Within DFT-HSE06, HgTeO₄ (P2/c) is found to have a computed Eg^dir of 3.32 eV, a computed band gap with SOC of 2.85 eV, a ρ_calc of 7.29 g cm⁻³ and an E_hull (compound itself excluded from the hull) of -26 meV/atom. BaFeTeO₆ (C2) was studied in DFT-HSE06, where its computed Eg^dir equals 2.16 eV.